Compound, Space group, System, Functional, Remark, Result
O(2×2)/Ru(0001) surface with hcp-site O at 1/4 ML coverage, -, "N atom (bonded to C and N, and to Ru of the surface) of intact adsorbed 1,2,4-triazole, coverage 0.99 × 10¹⁴ cm⁻²", r²SCAN on r²SCAN+rVV10 geometries, -, "ground-state QTAIM charge of N -0.77 e; final-state Bader charge of N, including the core-hole charge -0.82 e; Bader electron gain ΔN of the adsorbate in response to core ionization (overestimates the transferred charge) 0.60"
β-Ga2O3, C2/m, "N on O's site, threefold (two tetrahedral Ga neighbors) O site, neutral, 1 unpaired electron, averaged over directions", r²SCAN + T-matrix and Boltzmann transport, this method missed its lab check; leaves out scattering by the defect's spin or reorientation, n_defect for a 10% reduction in κ_L at 300 K 6.9e+20 per cm³
MoO adsorbed on the Si-terminated (112) surface of tetragonal MoSi2 precovered with Si at 16.9 nm⁻², -, slab area 1.24 × 10⁻¹⁴ cm² per cell, rev-vdW-DF2, the surface itself rearranges; the layer rearranges into a lower form than its reference; the layer has a lower arrangement that the search missed, shortest adsorbate-to-substrate Mo–Si bond distance 2.45 Å; shortest adsorbate-to-substrate O–Si bond distance 1.65 Å; Mo-O bond length of the adsorbed species 2.08 Å
non-crystalline InGaZnO4 carrying 6.9 OH per nm² of surface, -, "N atom (in C8H25N4Sn; bonded to H, 2 C and Sn; donating an H bond to O) of reacted Sn(NMe2)4 (turned into C8H25N4Sn (with H from the slab, on Ga and O)), coverage 0.86 × 10¹⁴ cm⁻²", PBEsol ΔSCF on r²SCAN+rVV10 geometries, "its lab check passed, but had no case like this; one small patch, and a learned potential made the glass; the surface is metastable, as it has a lower form; other products may be lower", N 1s core-electron binding energy (CEBE) from the adsorbate-free substrate's vacuum level on a scale anchored to one measured line 404.74 eV
δ-ZnCl2(100), -, "reaction Zn* + N2H4(g) → Zn(N2H4)* at a top Zn atom (originally bonded to 4 Cl), 1.82 nm² cell", RPBE//r²SCAN+rVV10, not checked against measurements, reaction energy of the ligand's uptake -0.28 eV
non-crystalline HfOF2, -, "reaction HfCl2* + F* + HCl(g) → HfCl3* + HF(g) at a top Hf atom (originally bonded to 6 F), periodic surface cell, 1.39 nm² in area", HSE06-D3(BJ)//r²SCAN+rVV10, not checked against measurements; one site of one small amorphous model, reaction energy of the ligand's uptake 0.20 eV
Si(001)-(2×1):H surface (termination intact outside the sites involved), -, "band of the Si-Cl stretch of Cl bonded to Si (mixed with the motion of the slab's own bonds; one mode per cell) at the reacting site before the step Cl* + H* → HCl(g) (with both atoms from the first of two neighbouring top atoms that aren't dimerised (SiH-Cl and GeH-H); each site atom also has an outer H), computational cell 2.4 nm² in area", DFT (PBEsol), -, avg. bond length (stretching bonds) 2.079 Å
amorphous ternary oxide containing gallium and zinc in a mole ratio of 2 to 1, -, "Ga atom (bonded to 4 O; 3.07 Å from the defect) at interstitial H (charge -1; as a hydroxyl; nearest metals Ga at 2.5 Å, Ga at 2.5 Å, Zn at 2.6 Å, Zn at 2.7 Å and Ga at 3.1 Å)", DFT (r2SCAN), "not checked against measurements; a learned potential made the glass; metals trap two of the electrons, and in HSE06 such forms are almost never as stable as charge +1; includes a lasting rearrangement of the glass; without the cell's charged background, about 0.2 eV higher per unit of positive charge; with the core hole its sign may differ", "initial-state gallium 1s core-electron binding energy minus its mean value in the film without defects 0.24 eV; Ga 1s binding energy shift in the initial-state approximation, relative to the same atom without the defect 0.04 eV"
gas-phase insertion Si(CH3)3(N(CH3)2) + SiCl2 → CH3N(CH3)Si(CH3)2SiCl2CH3, -, -, transition-state theory with Eckart tunneling on PW6B95-D3(BJ)//ωB97X-D3(BJ), the same calculation in ωB97M-V missed its lab check on rates; may be far slower at low pressure, log10(k_∞/cm³ molecule⁻¹ s⁻¹) at 100 °C -27.4; log10(k_∞/cm³ molecule⁻¹ s⁻¹) at 200 °C -25.1; log10(k_∞/cm³ molecule⁻¹ s⁻¹) at 300 °C -23.6; log10(k_∞/cm³ molecule⁻¹ s⁻¹) at 400 °C -22.4
"amorphous multicomponent oxide with In, Ga and Zn cations in a mole ratio of 2:1:2", -, "O atom (bonded to 2 Ga and 2 Zn; 3.50 Å from the defect) at an O vacancy (charge 0; the missing O was bonded to 1 In, 1 Ga and 1 Zn; nearest metals Ga at 1.5 Å, Zn at 1.6 Å, In at 2.2 Å, Zn at 3.3 Å and Zn at 3.4 Å)", HSE06 on r²SCAN geometries, such values missed their lab check; a learned potential made the glass, NQCC C_Q for ¹⁷O -3.23 MHz
aqueous-phase scission of the silicon–germanium bond in SiH2F-GeH3 (a molecular model for SiGe) by the F⁻ ion, -, "3 added explicit waters, c(etchant) = 1 mol/L, along the associative path", ωB97M-V/C-PCM//B3LYP-D4, this method missed its lab check, "complexation free energy at 25 °C (reactant complex minus separated reactants) 49.3 kJ/mol; Gibbs energy change from the separated reactants to the first intermediate (adduct) at 25 °C -9.0 kJ/mol; ΔG of the second intermediate vs. separated reactants (adduct, 25 °C) 28.7 kJ/mol; TS3 free energy vs. free reactants (Si-Ge bond rupture, 25 °C) 37.4 kJ/mol; free-energy change for forming the third intermediate (cleaved bond, new group at the reaction centre) from the separated reactants at 25 °C 8.4 kJ/mol; ΔG(isolated reactants → H-transfer TS4) at 25 °C 13.7 kJ/mol"
elementary step Al(CH3CH(CH2)CH3)3Cl* → Al(CH3CH(CH2)CH3)3* + Cl* over the Al–Ni-terminated (110) surface of NiAl, -, -, rev-vdW-DF2, this method puts whole depositions too far uphill, reaction energy for separately adsorbed reactants and products -0.06 eV
organosilicate glass (SiCOH) with two methyl groups to three Si (modelled as Si27C18O45H54), -, one NO molecule, transition-state theory on r²SCAN on r²SCAN+rVV10 geometries, "not checked against measurements; the glass is a bond-switching model; the search can miss sites where the gas takes an electron or reacts; uncertain by an order of magnitude or more; a real film may be far more permeable; in some cells one of the path's saddles is unconfirmed, so the barrier may be too low, or the top is approximate, as no saddle converged, or what the saddle joins is unconfirmed", "median log10 gas permeability over 5 cells (mol·m⁻¹·s⁻¹·Pa⁻¹, dilute limit, 25 °C) -19.4; median log10 gas permeability over 5 cells (mol·m⁻¹·s⁻¹·Pa⁻¹, dilute limit, 200 °C) -17.6; median log10 gas permeability over 5 cells (mol·m⁻¹·s⁻¹·Pa⁻¹, dilute limit, 400 °C) -16.6"
aqueous [CdF2(OH)(H2O)3]⁻, -, "octahedral, singlet", B3LYP-D4/C-PCM with 12 explicit outer waters, -, mean Cd–F bond distance 2.268 Å; mean bond length ⟨Cd–OH⟩ 2.246 Å; average cadmium–water bond length 2.403 Å; n_HB donated to outer-shell waters 6; number of HOH···solute hydrogen bonds from the outer waters 8
"InCl3/CoSi2(111), clean surface, Si-Co-Si trilayer termination", -, "intact molecule, surface coverage 0.91 nm^-2", r²SCAN+rVV10, "at best metastable, as a reacted form is lower in r2SCAN+rVV10", deformation energy of the surface 0.19 eV; adsorbate strain energy (distortion/interaction analysis) 2.40 eV; interaction energy between the deformed adsorbate and the deformed surface -5.27 eV; non-local van der Waals contribution to the adsorption energy -0.48 eV; ΔZPVE upon adsorption 0.02 eV; highest adsorbate harmonic frequency 403 cm⁻¹
near-interface Ga dangling bond with three N back-bonds at Si3N4 on both polar faces of Al0.25Ga0.75N, -, "0.6 Å into the Al0.25Ga0.75N from interface 1, the metal face, (0001), of Al0.25Ga0.75N against Si3N4, total charge 0, reaction: Ga• + H2O → Ga-OH + H", r²SCAN+rVV10, one path at one site in one model; the bonds that change differ from those named; the products have a lower arrangement; not checked against measurements, final-state energy relative to the isolated neutral dangling bond and gas-phase H2O -0.49 eV
"substrate-free ultrathin film of anatase-type TiO2 (parent space group I41/amd, (001) orientation, 2 cation layers)", -, pristine surface, r²SCAN+rVV10, not checked against measurements; the k-mesh can miss a band edge, "χ (bulk CBM, two-surface average) 4.11 eV"
(-111)-oriented monoclinic HfO2 after surface hydroxylation (2.3 × 10¹⁴ terminal and 2.3 × 10¹⁴ bridging OH groups/cm²), -, "surface Hf atom (bonded to 6 O, and to F of the adsorbate; 1.5 Å below the adsorbate-free surface's top heavy atom; one of 2 alike) beside reacted F2 (split into 2 × F (on Hf)), coverage 0.76 × 10¹⁴ cm⁻²", HSE06 ΔSCF on r²SCAN+rVV10 geometries, "its lab check passed, but had no case like this; its calibration, in a metal, may not carry over; other products may be lower; less sure for a transition metal in a compound", Hf 4f7/2 core-electron binding energy (CEBE) from the adsorbate-free substrate's vacuum level on a scale anchored to one measured line 21.42 eV
Ti(OOH)(OH)2-NHTi(OH)3 in water, -, "before any attack on the bond shown by the dash, its lowest tautomer has a proton moved", ωB97M-V/SMD//B3LYP-D4, -, "Ti–N(leaving group) Wiberg bond index 0.58; charge of the central Ti in Knizia's intrinsic atomic orbital scheme 1.51 e; IAO charge on the leaving N -0.94 e; HOMO energy -10.706 eV; LUMO energy level (E_LUMO, potentially a diffuse state) 0.516 eV"
Si–Si bond cleavage by aqueous HF2⁻ at the (100)-like SiH2-Si edge site of the H-terminated Si10 cage cluster, -, "3 added explicit waters, c(etchant) = 1 mol/L, along the associative path", ωB97M-V/SMD//B3LYP-D4, "this method missed its lab check; the change with temperature is unreliable; rough, as its top isn't a saddle; B3LYP-D4 and ωB97M-V disagree, so the saddle may be misplaced", Gibbs free energy barrier at 80 °C (largest rise from the reactants or any preceding minimum) 101.8 kJ/mol; log10 of the reaction rate per bond in 1/s from the Eyring equation at 80 °C with 1 M etchant -2.2
the gas-phase reaction SiF3N(CH3)2 → SiF3NCH3 + CH3, -, -, PBE0-D3(BJ), -, enthalpy of reaction at 298 K 362.8 kJ/mol; ΔS at 298 K and 1 bar 182 J/(mol K)
bare W(110), -, "reaction PhNMe2 → C8H10N* + H* (by C-H scission; PhNMe2 = N,N-dimethylaniline), 1.13 nm² cell, gas at 10 Pa", transition-state theory on rev-vdW-DF2//r²SCAN+rVV10, this method missed its lab check on sticking probabilities, "Arrhenius E_a of the reaction from the adsorbed state at 250 °C 0.66 eV; log10 of the first-order rate constant for reaction of the adsorbed species, in s⁻¹, at 250 °C 6.7; log10 of the backward rate constant (s⁻¹) at 250 °C -0.8; decadic logarithm of the reaction probability per incident molecule at 250 °C 0.0"
B + Se system (two neutral atoms in free space), -, "vs. E_cm, classical scattering on the repulsive part of V(r), lowest state found", scalar-relativistic LDA, not checked against measurements, momentum-transfer cross section at 100 eV 2.20 Å²; momentum-transfer cross section at 300 eV 1.18 Å²; momentum-transfer cross section at 1000 eV 0.531 Å²; momentum-transfer cross section at 3000 eV 0.213 Å²
reaction of SnCl4 with SiH2Cl2 to form Sn(SiHCl2)Cl3 and HCl in the gas phase, -, -, ωB97M-V//ωB97X-D3(BJ), not checked against measurements, H(TS) − H(separated reactants) at 298 K on the singlet (S = 0) surface 219.8 kJ/mol